Simulation summary

Mg2TeS in P4/mmm by DFT (PBEsol) => energy of mixing from MgTe and MgS in the Fm-3m structure 143.4 meV/atom